When a (010)-oriented surface of B2CoFe (Amm2, #38) (7.2 Å film) is calculated with r2SCAN+rVV10, the net spin moment is 0.66 μB per atom.

When the (110) surface of RuNiSi2 (P4/mmm) (4.1 Å film) is calculated with DFT-PBEsol, the surface energy σ is 1.37 J/m².

When a (001)-oriented surface of Ni3Sb2Sn2 (C2/m, #12) (10.4 Å film) is calculated with DFT-PBE, the calculated E_gap is 0.00 eV.

When Ge3N8Si3 (R-3m, #166) is calculated with PBEsol+D3 (remark: doubtful: it includes the strain energy of another functional's geometry), the E_mix (ref. Ge3N4 and Si3N4, both Fd-3m) is 90.55 meV atom⁻¹.

When a (0001)-oriented surface of Cu3Sn (P6_3/mmc, #194) (6.4 Å film) is calculated with vdW-DF-cx (remark: doubtful), the N(E) within ~0.2 eV of EF is 0.405 states/eV per atom.

We ran DFT-PBEsol on L12 Fe3Ni (remark: doubtful) and found that its mixing enthalpy (reference states: Ni and Fe, both in space group Fm-3m) is 5.818 meV atom⁻¹.

We ran DFT-PBE on O4SiSn (Pmn2_1, #31) (remark: doubtful: it includes the strain energy of another functional's geometry) and found that its ΔHf is -1.92 eV/atom.

When a (11-20)-oriented surface of HgMgS2 (R3m, #160) (4.1 Å film) is calculated with HSE06@PBE, the calculated E_gap is 3.51 eV.

We ran rev-vdW-DF2 on a nanosheet of O8Sn3V2 (C2, #5) (1 layer) and found that its avg. NN distance rNN is 1.824 Å, its separation of the outermost nuclei along the surface normal is 4.943 Å, its unit-cell parameter a is 6.431 Å and its unit-cell parameter b is 9.711 Å.

We ran r2SCAN+D3(BJ) on Mo2S3Se (P2_1/m, #11) and found that its unit-cell parameter a is 5.541 Å, its unit-cell parameter b is 3.201 Å, its cell length c is 12.55 Å and its cell angle beta (conventional cell) is 90.46 deg.

We ran DFT-PBEsol on a (110)-oriented surface of η-AuSn4 (Ccce, #68) (5.8 Å film) and found that its calculated E_gap is 0.00 eV.

We ran PET-OMat-S (machine-learned potential) on a sheet of Bi3Sb5S6Se6 (remark: doubtful: it includes the strain energy of another functional's geometry) and found that its ΔHf is -0.27 eV/atom.

When a (11-20)-oriented surface of CdMgTe2 (P3m1, #156) (4.6 Å film) is calculated with HSE06@PBE, the calculated minimum direct band gap is 3.312 eV.

We ran DFT-PBE on a (110)-oriented surface of zinc-blende GeSi (15.9 Å film, hydrogen-capped) and found that its ionization potential is 4.47 eV.

We ran DFT (LDA) on zinc-site indium (InZn) (site 1 of 4) in Hg2S3SeZn2 (P3m1, #156) (1 in 12) (remark: doubtful: it includes the strain energy of another functional's geometry) and found that its ΔE_sub is 0.90 eV.

When a nanosheet of I4MgZn (P2/m, #10) (2 layers) is calculated with r2SCAN+rVV10, the me* is 0.38 mₑ.

When a neutral Al vacancy in AgPdAl2 (Fm-3m) (32-atom cell, from the pure elements) is calculated with AM05 (remark: doubtful: it includes the strain energy of another functional's geometry), the energy of formation is 0.89 eV.

When the neutral lithium interstitial (Li_{i}) in O8SiSn3 (Cmmm, #65) (24-atom cell, from the pure elements) is calculated with PBE+D3 (remark: doubtful: it includes the strain energy of another functional's geometry), the energy of formation is -0.94 eV.

We ran PW91+SOC on a (110)-oriented surface of Au (Im-3m, #229) (6.9 Å film) (remark: doubtful) and found that its N(E) within ~0.2 eV of EF is 0.317 states/eV per atom.

When a neutral Se vacancy (site 5 of 7) in W3MoSe7Te (Cm) (24-atom cell) is calculated with rVV10, the average nearest-neighbor outward relaxation at the defect site is -0.087 Å and the largest atomic shift in the host crystal is 0.128 Å.

We ran DFT-r2SCAN on a neutral native carbon interstitial (C_{i}) in C (Fd-3m, #227) (54-atom cell, from the pure elements) and found that its energy of formation is 12.26 eV.

When a (11-20)-oriented surface of BeF6Pd (R-3, #148) (9.6 Å film) is calculated with DFT-PBE, the ionization potential is 9.39 eV.

When a (11-20)-oriented surface of CGa2S (R3m, #160) (5.3 Å film) is calculated with PET-MAD-S 1.6 (machine-learned potential), the surface energy σ is 1.22 J/m².

When nitrogen-site carbon (CN) (site 2 of 3) in AsGaIn3N3 (Cm, #8) (under +1% of biaxial strain in the (11-20) plane (on the ordered crystal's own axes), 1 in 12) is calculated with DFT-PBEsol, the unit-cell parameter a is 6.245 Å, the unit-cell parameter b is 3.527 Å, the cell length c is 12.43 Å, the average of the 4 shortest interatomic distances from the doping site is 2.146 Å and the relative change in volume per atom is 0.023 %.